Relaxed structures from a DFT study of C on N's site next to a vacancy of O in Si2N2O (Cmc21)

They can include metastable forms and reference structures, such as a clean host or a free molecule. Learned potentials proposed many of the starting structures, and made any amorphous part.

A periodic cell (CN63O31Si64, charge -1), relaxed in DD-r2SCAN (31.1% exact exchange):
159
Lattice="-4.4162 -8.2106 -9.6588 4.4162 8.2106 -9.6588 13.2486 2.7369 0" pbc="T T T"
N 1.909 -0.686 -17.657
N 6.359 2.055 -17.658
N 11.303 2.055 -17.657
O 8.832 1.118 -17.131
O 13.241 3.882 -17.133
Si 1.555 0.82 -16.906
Si 7.267 0.818 -16.899
Si 10.4 0.816 -16.902
Si 11.673 3.557 -16.913
N 2.467 -2.062 -15.24
N 1.937 0.673 -15.243
N 6.906 0.68 -15.232
N 10.773 0.67 -15.235
N 2.485 3.404 -15.24
N 6.344 3.413 -15.24
N 11.297 3.418 -15.244
O -0.007 -1.127 -14.733
O 8.847 -1.14 -14.695
O 4.419 1.587 -14.722
O 8.815 4.338 -14.721
Si 1.556 -0.822 -14.489
Si 7.276 -0.826 -14.48
Si 10.418 -0.835 -14.481
Si 2.855 1.909 -14.484
Si 5.98 1.912 -14.484
Si 11.678 1.92 -14.493
Si 7.251 4.657 -14.485
Si 10.38 4.655 -14.489
N 2.494 -3.404 -12.819
N 6.357 -3.359 -12.817
N 1.918 -0.679 -12.823
N 10.823 -0.679 -12.823
N 6.889 -0.648 -12.822
N 2.484 2.05 -12.821
N 6.347 2.079 -12.82
N 11.312 2.068 -12.829
N 6.877 4.809 -12.823
N 10.755 4.808 -12.827
N 15.029 7.476 -12.807
O 0.058 -4.452 -12.336
O 4.406 -1.555 -12.289
O 8.845 1.127 -12.325
O 4.373 3.892 -12.328
O 13.241 3.884 -12.308
O 8.828 6.632 -12.327
Si -1.523 -4.677 -12.078
Si 1.639 -4.691 -12.076
Si 2.85 -1.903 -12.067
Si 5.974 -1.886 -12.069
Si 1.556 0.826 -12.073
Si 7.275 0.843 -12.074
Si 10.411 0.817 -12.08
Si 2.798 3.58 -12.078
Si 5.938 3.581 -12.076
Si 11.674 3.572 -12.079
Si 7.258 6.316 -12.08
Si 10.401 6.328 -12.084
N -1.9 -4.807 -10.414
N 1.959 -4.807 -10.404
N 6.898 -4.762 -10.367
N 2.465 -2.058 -10.406
N 6.341 -2.031 -10.4
N 1.935 0.681 -10.41
N 6.916 0.698 -10.406
N 10.776 0.672 -10.419
N 2.478 3.422 -10.401
N 6.321 3.428 -10.412
N 11.294 3.421 -10.419
N 6.88 6.16 -10.414
N 10.739 6.165 -10.414
N 11.4 8.886 -10.403
N 15.033 8.886 -10.362
O 0.026 -6.644 -9.906
O 4.414 -3.846 -9.892
O -0.006 -1.12 -9.917
O 8.842 -1.14 -9.911
O 4.418 1.591 -9.895
O 8.812 4.338 -9.905
O 4.37 7.045 -9.901
O 13.23 6.963 -9.845
Si -1.543 -6.32 -9.665
Si 1.598 -6.321 -9.674
Si 2.852 -3.553 -9.653
Si 1.555 -0.816 -9.659
Si 7.279 -0.814 -9.661
Si 10.411 -0.837 -9.675
Si 2.855 1.919 -9.662
Si 5.979 1.921 -9.658
Si 11.678 1.921 -9.669
Si 7.25 4.66 -9.665
Si 10.377 4.66 -9.668
Si 5.931 7.381 -9.664
Si 16.04 10.115 -9.693
Si 5.981 -3.537 -9.649
Si 11.685 7.371 -9.645
Si 14.779 7.369 -9.632
N -1.925 -6.166 -8
N 2.477 -3.413 -7.99
N 6.336 -3.403 -7.98
N 1.923 -0.678 -7.996
N 6.898 -0.676 -7.998
N 10.777 -0.694 -8.017
N 2.49 2.054 -7.994
N 6.358 2.06 -7.995
N 11.314 2.059 -8.012
N 6.89 4.796 -7.996
N 10.762 4.801 -8.01
N 11.292 7.534 -7.989
N 15.184 7.515 -7.973
O 0.002 -4.347 -7.49
O 4.404 -1.584 -7.478
O 8.842 1.129 -7.521
O 4.424 3.865 -7.469
O 13.251 3.882 -7.491
O 8.82 6.61 -7.472
Si 7.284 0.822 -7.252
Si 10.406 0.808 -7.263
Si 11.682 3.561 -7.251
Si -1.562 -4.66 -7.247
Si 1.564 -4.658 -7.248
Si 2.841 -1.909 -7.238
Si 5.968 -1.903 -7.24
Si 1.562 0.826 -7.241
Si 2.861 3.549 -7.234
Si 5.988 3.554 -7.232
Si 7.255 6.297 -7.246
Si 10.387 6.291 -7.235
N 2.462 -2.057 -5.578
N 6.325 -2.05 -5.574
N 10.773 0.64 -5.622
N 1.966 0.674 -5.585
N 6.924 0.672 -5.589
N 2.507 3.399 -5.567
N 6.372 3.407 -5.571
N 11.299 3.419 -5.61
N 10.777 6.153 -5.579
O 8.824 -1.165 -5.149
O -0.024 -1.102 -5.118
O 8.839 4.359 -5.069
O 4.467 1.598 -4.964
Si 1.526 -0.818 -4.833
Si 7.28 -0.834 -4.838
Si 10.377 -0.833 -4.84
Si 2.885 1.896 -4.809
Si 6.05 1.903 -4.792
Si 11.631 1.904 -4.805
Si 10.411 4.641 -4.813
Si 7.281 4.656 -4.825
N 1.906 -0.671 -3.168
N 6.965 -0.68 -3.164
N 2.466 2.048 -3.16
N 6.567 2.051 -3.16
C 11.136 2.04 -3.143
O 13.216 3.909 -2.624
Si 1.516 0.83 -2.41
Si 7.554 0.795 -2.395
Si 10.14 0.806 -2.394
Si 11.632 3.541 -2.407
N 1.919 0.672 -0.747

A periodic cell (CN63O31Si64, net moment 1 μB), relaxed in r2SCAN:
159
Lattice="-4.4423 -8.2515 -9.7119 4.4423 8.2515 -9.7119 13.327 2.7505 0" pbc="T T T"
N 1.906 -0.693 -17.751
N 6.389 2.065 -17.751
N 11.382 2.066 -17.745
O 8.888 1.148 -17.238
O 13.319 3.924 -17.242
Si 1.562 0.828 -16.998
Si 7.316 0.829 -16.99
Si 10.459 0.825 -16.985
Si 11.748 3.582 -16.995
N 2.494 -2.066 -15.321
N 1.938 0.684 -15.323
N 6.956 0.686 -15.314
N 10.829 0.676 -15.312
N 2.516 3.43 -15.321
N 6.374 3.431 -15.32
N 11.377 3.436 -15.319
O -0.005 -1.154 -14.821
O 8.9 -1.168 -14.788
O 4.445 1.576 -14.812
O 8.872 4.346 -14.816
Si 1.564 -0.825 -14.567
Si 7.325 -0.826 -14.561
Si 10.477 -0.841 -14.558
Si 2.875 1.917 -14.564
Si 6.013 1.919 -14.563
Si 11.753 1.926 -14.567
Si 7.301 4.673 -14.564
Si 10.443 4.675 -14.565
N 2.512 -3.421 -12.888
N 6.377 -3.401 -12.888
N 1.926 -0.677 -12.891
N 6.939 -0.668 -12.89
N 10.874 -0.686 -12.889
N 2.504 2.07 -12.89
N 6.375 2.08 -12.886
N 11.388 2.074 -12.892
N 6.938 4.825 -12.889
N 10.817 4.828 -12.893
N 15.153 7.543 -12.881
O 0.052 -4.459 -12.417
O 4.43 -1.558 -12.376
O 8.894 1.144 -12.403
O 4.411 3.937 -12.405
O 13.321 3.925 -12.386
O 8.894 6.681 -12.396
Si -1.536 -4.695 -12.142
Si 1.638 -4.702 -12.14
Si 2.863 -1.908 -12.133
Si 5.999 -1.894 -12.131
Si 1.564 0.837 -12.138
Si 7.319 0.842 -12.139
Si 10.468 0.823 -12.144
Si 2.836 3.598 -12.14
Si 5.984 3.594 -12.14
Si 11.75 3.589 -12.142
Si 7.321 6.337 -12.138
Si 10.47 6.352 -12.144
N -1.905 -4.83 -10.467
N 1.96 -4.825 -10.46
N 2.493 -2.063 -10.46
N 6.373 -2.05 -10.458
N 1.935 0.69 -10.464
N 6.96 0.695 -10.461
N 10.827 0.677 -10.47
N 2.508 3.444 -10.456
N 6.357 3.443 -10.465
N 11.375 3.439 -10.47
N 6.932 6.188 -10.465
N 10.81 6.197 -10.466
N 11.471 8.938 -10.458
N 6.95 -4.783 -10.416
N 15.143 8.939 -10.431
O 0.027 -6.694 -9.971
O 4.44 -3.895 -9.961
O 8.892 -1.172 -9.976
O -0.005 -1.15 -9.978
O 4.443 1.581 -9.961
O 8.87 4.345 -9.973
O 4.399 7.073 -9.988
O 13.321 7.013 -9.931
Si -1.547 -6.351 -9.713
Si 1.601 -6.346 -9.721
Si 2.869 -3.571 -9.705
Si 6.005 -3.555 -9.689
Si 1.562 -0.821 -9.711
Si 7.324 -0.823 -9.712
Si 10.467 -0.846 -9.729
Si 2.874 1.925 -9.712
Si 6.011 1.925 -9.712
Si 11.751 1.926 -9.723
Si 7.3 4.676 -9.714
Si 10.44 4.68 -9.721
Si 5.973 7.414 -9.716
Si 11.763 7.41 -9.698
Si 14.88 7.405 -9.681
Si 16.149 10.169 -9.722
N 10.829 -0.701 -8.058
N -1.926 -6.199 -8.039
N 2.503 -3.431 -8.032
N 6.362 -3.424 -8.016
N 1.922 -0.682 -8.035
N 6.945 -0.685 -8.038
N 2.509 2.065 -8.034
N 6.382 2.067 -8.036
N 11.389 2.066 -8.05
N 6.944 4.816 -8.035
N 10.813 4.826 -8.048
N 11.378 7.571 -8.032
N 15.27 7.558 -8.015
O 8.887 1.156 -7.575
O 0.004 -4.344 -7.542
O 4.429 -1.571 -7.523
O 4.45 3.907 -7.523
O 13.323 3.919 -7.525
O 8.873 6.67 -7.526
Si -1.565 -4.681 -7.289
Si 1.572 -4.676 -7.285
Si 2.859 -1.916 -7.278
Si 5.999 -1.909 -7.275
Si 1.569 0.832 -7.279
Si 7.321 0.827 -7.294
Si 10.454 0.812 -7.32
Si 2.882 3.57 -7.271
Si 6.02 3.575 -7.275
Si 11.747 3.585 -7.3
Si 7.301 6.332 -7.286
Si 10.445 6.334 -7.282
N 10.814 0.653 -5.655
N 2.478 -2.07 -5.607
N 6.36 -2.058 -5.599
N 1.958 0.676 -5.608
N 6.975 0.678 -5.616
N 2.527 3.418 -5.596
N 6.398 3.428 -5.601
N 11.364 3.436 -5.634
N 10.833 6.19 -5.611
O 8.882 -1.185 -5.165
O -0.027 -1.147 -5.061
O 8.889 4.354 -5.097
O 4.488 1.583 -5.002
Si 7.326 -0.839 -4.866
Si 10.444 -0.843 -4.87
Si 11.707 1.91 -4.892
Si 7.317 4.681 -4.853
Si 10.462 4.681 -4.856
Si 1.555 -0.828 -4.846
Si 2.898 1.905 -4.837
Si 6.076 1.913 -4.827
N 1.937 -0.682 -3.177
N 7.017 -0.685 -3.177
N 2.482 2.058 -3.176
N 6.59 2.066 -3.18
C 11.157 2.071 -3.172
O 13.306 3.876 -2.661
Si 1.556 0.823 -2.419
Si 7.543 0.804 -2.409
Si 10.129 0.771 -2.38
Si 11.725 3.613 -2.386
N 1.928 0.678 -0.745
